1. CoCuAl2 in P4/mmm: BEEF-vdW density of states within about 0.2 eV of the Fermi level 0.339 states/eV per atom, mean Fermi velocity 6.265 10⁵ m/s, spin polarisation near the Fermi level 4.61 %, largest spin moment on one atom 0.583 μB
2. MnPtS2 in R-3m, #166: WC net moment 0.47 μB/atom